We ran rev-vdW-DF2 on atomic chlorine adsorbed on the Si-terminated (101̄2) surface of NbSi₂ with 11.7 preadsorbed fluorine atoms per nm² (surface cell area 1.53 nm²) (remark: the surface itself rearranges; the layer rearranges into a lower form than its reference; the layer has a lower arrangement that the search missed; may include a further rebuilding of the surface) and found that its minimum adsorbate–surface Cl–Si distance is 2.15 Å and its minimum adsorbate–surface Cl–Nb distance is 2.68 Å.